Within HSE06@PBE, the orthorhombic Au2O3(010) surface (space group Fdd2) (slab thickness = 12.8 Å) (remark: doubtful: the step to a band edge, which was taken from another method's bands, may not hold here) is found to have an ionization potential of 7.54 eV.

the monoclinic Ge2O6Ti(001) surface (space group C2/c) (slab thickness = 10.5 Å) was studied in HSE (remark: doubtful: the result may have an error that comes from the set-up or the analysis), where its ionization potential equals 8.52 eV.

A nanosheet of trigonal S3SeSn2 (space group P-3m1) (layer count 2) was studied in PBE+D3(BJ), where its cleavage energy equals 0.36 J m-2.

Within GGA-PBE, the trigonal AlIn2PSb2(11-20) surface (space group P3m1) (slab thickness = 8.7 Å) is found to have a calculated E_gap of 0.89 eV.